Simulation summary

Within DFT (r2SCAN), K$_{3}$NaNb$_{4}$O$_{12}$ in Im-3m, #229 (-1.2% isotropic strain within the (111) plane) (remark: doubtful: the result may have an error that comes from the set-up or the analysis) is found to have a mean electron effective mass of 0.42 electron masses.
ScCo$_{2}$TaO$_{6}$ in R3, #146 was studied in HSE12s (remark: doubtful: the cells may be in different spin or electronic states, so their differences needn't come from the stated change), where its mean electron effective mass equals 2.36 electron masses.
Al$_{2}$Ga$_{2}$S$_{5}$Se in C2, #5 (-1.5% isotropic strain within the (001) plane) was studied in hybrid DFT (HSE06), where its mean electron effective mass equals 0.47 electron masses.
Within r2SCAN-L, PbH$_{4}$ in C2/c, #15 (under an applied pressure of 2 GPa) is found to have a mean electron effective mass of 0.62 electron masses.